First-principles data

When FeCoPt (C2/m) is calculated with PBEsol, the magnetization M is 1.58 μ_B/atom.
When HfCo2 (#227) is calculated with LDA, the magnetization M is 0.00 μ_B/atom.